Computed values

HSE predicts that a (010) thin film of AgAu5Sc6 (about 7 Å thick ({110} on the underlying cubic axes), with Pd for the outermost Au) has a workfunction of 3.41 eV.
SG4 predicts that the (1 0 0) face of RuSrPF (P4/nmm) (14.0 Å film) has a workfunction of 3.42 eV.
r²SCAN gives the (010) surface of Hf3TaNb2C6 (C2/m) (14.4 Å film) a workfunction of 3.55 eV.
GGA-PBEsol gives the (3 1 1) face of L12 FeNi3 (6.3 Å film) a workfunction of 4.70 eV.